Simulation summary

formula  space group  case  functional  result  experiment
hexagonal Mn3Ge  P63/mmc  +2.4% biaxial strain in the (0001) plane  DFT-HSE06  electronic DOS in a window of about ±0.2 eV centered on the Fermi energy 0.469 states/eV per atom; degree of spin polarisation around EF -56.64 %; maximum local spin moment 4.288 μ_B; energy difference ΔE with respect to the unstrained lattice 8.455 meV per atom; average in-plane normal stress (+ tensile, − compressive) 3.296 GPa  unstrained Mn3Ge (hexagonal, P63/mmc): ordered moment = 2 μB (for Mn, neutron diffraction)
RbBrF2  P63/mmc, no. 194  +2% (0001) biaxial strain  SevenNet-0 (machine-learned potential)  energy difference ΔE with respect to the unstrained lattice 1.269 meV per atom; average in-plane normal stress (+ tensile, − compressive) 0.356 GPa  -
Ba4LiB3N6  Im-3m, no. 229  -  DFT-r2SCAN  mean atomic volume 17.3 Å³/atom  -
Ti2HfSe6  P-31m, no. 162  -  r2SCAN+rVV10  lattice constant a 6.270 Å; unit-cell edge length c 6.121 Å; density ρ 5.961 g/cm³; average nearest-neighbor distance ⟨dNN⟩ 2.575 Å; Ti–neighbour distance averaged over the 6 closest atoms 2.566 Å  -